First-principles data

Within RPBE//rev-vdW-DF2, the reaction BH* → B* + H* on Ru(10-11) is found to have an energy barrier for the surface reaction from the adsorbed initial state of 0.18 eV.

Within transition-state theory on rev-vdW-DF2//r²SCAN+rVV10, the reaction [C4H10O2Si]H* + HfCp(NMe2)3 → [C4H10O2Si]Hf(C5H5)(NMe2)2* + HNMe2 (HfCp(NMe2)3 = (cyclopentadienyl)tris(dimethylamido)hafnium) at a full inhibitor layer of butyltrihydroxysilane (bound by Si(nBu)(OH)3 + H* → SiC4H11O2* + H2O; 2.8 per nm²), less one molecule per cell, on amorphous SiO2 with 4.1 OH per nm² (1.45 nm² cell, gas at 10 Pa) (remark: not checked against measurements; one patch of a glass that a learned potential made; the slab has a lower form; with estimated vibrations) is found to have a log10 of the reverse rate constant in s⁻¹ at 250 °C of 7.6 and a log10 of the reaction probability at 250 °C of 0.0.

V_O+NH near the interface of amorphous HfO₂ on amorphous In₂O₃ (depth in a-In₂O₃ = 6.5 Å, relative to interface 1) was studied in r2SCAN (remark: one site in one model; shallow levels aren't counted; the passivant doesn't stay bonded at the defect), where its energetically favored charge state with the Fermi level at the top of the valence band of amorphous In₂O₃ equals 2 e and its stable charge state with the Fermi level at the conduction band minimum of a-In₂O₃ equals 0.00 e.

An F atom (bonded to B, and to Ti of the surface; one of 2 alike) of intact adsorbed BF3 on pristine TiN (100) facet (adsorption density 0.86 nm⁻²) was studied in r²SCAN ΔSCF on r²SCAN+rVV10 geometries (remark: its lab check passed, but had no case like this), where its binding energy Eb of the fluorine 1s level with respect to the Fermi energy after calibration to one experimental line equals 687.01 eV.

Within HSE06, W at an interstitial site (Wᵢ) in monoclinic HfO₂ (P2₁/c, no. 14) (charge -1, spin 1/2, about C1 symmetry, nucleus: Hf with 7 O at 2.04 to 2.23 Å, 5.24 Å from the atom with the most spin) is found to have a spin-up minus spin-down electron count in the atom's Voronoi cell of 0.009 electrons, a PAW-sphere p spin population of the atom of 0.001 electrons and a d-orbital spin population in the atom's PAW sphere of 0.009 electrons.

A vacancy of O next to interstitial H in α-Al2O3 (R-3c) (charge -3, C1 symmetry, local vibrational mode: the 2nd highest of 3) was studied in r2SCAN, where its harmonic frequency ω equals 1525 cm⁻¹ and its harmonic frequency with the defect's H replaced by D equals 1104 cm⁻¹.

Within PBEsol, zb-AlN:Mg,Ta with Mg on 4.17% and Ta on 2.08% of cation sites (0 GPa, Al₄₅Mg₂TaN₄₈ quasirandom supercell, single configuration) (remark: not checked against measurements) is found to have an E − Ewz of 58.1 meV per formula unit.

A Zn atom (bonded to 4 O; 3.68 Å from the defect) at interstitial H (charge +1; as a hydroxyl; nearest metals Ga at 2.4 Å, Ga at 2.5 Å, Ga at 2.5 Å, Zn at 2.6 Å and Zn at 2.7 Å) in amorphous Ga-Zn oxide (Ga:Zn = 1:1) was studied in r2SCAN (remark: such values missed their lab check; a learned potential made the glass), where its C_Q(⁶⁷Zn) equals -16.6 MHz and its ηQ equals 0.86.

Within rev-vdW-DF2, cyclo[CH2CH2CHCHCH] adsorbed on Cu(111) (remark: this method missed its lab check) is found to have a formation energy relative to CH₄(g) and H₂(g) of 5.08 eV.

Within r2SCAN, a complex of a substitutional C atom and a substitutional N atom (CGe–NGe) in α-Ge (expt. lattice, Q = -1) (remark: such values missed their lab check; one k-point can split like atoms by about 0.3 eV) is found to have an initial-state Ge 2p core-level shift (CLS) in binding energy vs. pristine bulk, mean over 3 atoms 2.8 Å from the defect centre of 0.29 eV, an initial-state Ge 2p core-level shift (CLS) in binding energy vs. pristine bulk, mean over 3 atoms 2.9 Å from the defect centre of -0.26 eV, an initial-state Ge 2p core-level shift (CLS) in binding energy vs. pristine bulk, mean over 2 atoms 4.0 Å from the defect centre of -0.17 eV, an initial-state Ge 2p core-level shift (CLS) in binding energy vs. pristine bulk, mean over 3 atoms 5.0 Å from the defect centre of -0.25 eV, an initial-state Ge 2p core-level shift (CLS) in binding energy vs. pristine bulk, mean over 3 atoms 5.1 Å from the defect centre of -0.39 eV and an initial-state Ge 2p core-level shift (CLS) in binding energy vs. pristine bulk, mean over 2 atoms 5.9 Å from the defect centre of -0.28 eV.

the isolated neutral He–S diatomic system (lowest electronic state found, classical scattering, repulsive part of the potential, vs. center-of-mass energy) was studied in scalar-relativistic MP2 (remark: not checked against measurements), where its diffusion cross section at 100 eV equals 1.08 Å², its diffusion cross section at 300 eV equals 0.519 Å², its diffusion cross section at 1000 eV equals 0.166 Å² and its diffusion cross section at 3000 eV equals 0.0478 Å².

An O atom (bonded to 1 In, 1 Ga and 2 Zn; to 1 In, 1 Ga and 1 Zn without the defect; 2.97 Å from the defect) at interstitial H (charge +1; as a hydroxyl; nearest metals Ga at 2.4 Å, In at 2.6 Å, Zn at 2.8 Å, Ga at 3.2 Å and Zn at 3.3 Å) in a-InGaZnO₄ at a low density of 4.75 g/cm³ was studied in LAK on r²SCAN geometries (remark: such values missed their lab check; a learned potential made the glass), where its ¹⁷O quadrupolar coupling constant C_Q equals 2.38 MHz.

Within r²SCAN-D4//ωB97X-D3(BJ), the dissociative attachment process e + IrI₂ → I⁻ + IrI in the gas phase (remark: not checked against measurements) is found to have a thermodynamic threshold energy at 0 K of 0.03 eV.

A surface O atom (bonded to 6 La; 1.9 Å below the adsorbate-free surface's top heavy atom) beside the adsorbed product of the step Hf(NMe2)4 → Hf(NMe2)3* + NMe2* on bare hexagonal La₂O₃(0001) surface (adsorption density 0.83 nm⁻²) was studied in r²SCAN ΔSCF on r²SCAN+rVV10 geometries (remark: its lab check passed, but had no case like this; the substrate's O line converged slowly; the product may have lower forms), where its initial-state contribution to the O 1s core-level shift relative to the substrate peak equals 0.04 eV.

Within scalar-relativistic LDA, the isolated neutral O–Hg diatomic system (b = 0 trajectory on the lowest electronic state found, as a function of relative translational energy) (remark: not checked against measurements) is found to have a distance of closest approach at 1 eV of 1.533 Å, a distance of closest approach at 3 eV of 1.460 Å, a distance of closest approach at 10 eV of 1.320 Å, a distance of closest approach at 30 eV of 1.145 Å, a distance of closest approach at 100 eV of 0.917 Å and a distance of closest approach at 300 eV of 0.705 Å.

An O atom (of a hydroxyl; neighbours Ga at 1.88 Å (which has 4 O), Zn at 2.03 Å (4 O), Zn at 2.14 Å (6 O); H at 1.020 Å; 1.02 Å from the defect) at interstitial H (charge +1; as a hydroxyl; nearest metals Ga at 2.3 Å, Ga at 2.3 Å, Zn at 2.7 Å, In at 2.8 Å and Zn at 3.0 Å) in non-crystalline In–Ga–Zn oxide with [In]:[Ga]:[Zn] = 2:1:2 was studied in r²SCAN ΔSCF (remark: a learned potential made the glass; without the cell's charged background, about 0.2 eV higher per unit of positive charge), where its O 1s XPS binding energy shift vs. the mean over O atoms in the defect-free film equals 1.49 eV.